Task: estimate the HSE06+D3 result for Sc15In16VS48 [P1, #1].
Answer: energy of formation -1.39 eV per atom

Q: What does r²SCAN give for Ba3Ga3NbSi2O14 [P321]?
A: The energy of formation is -2.87 eV per atom.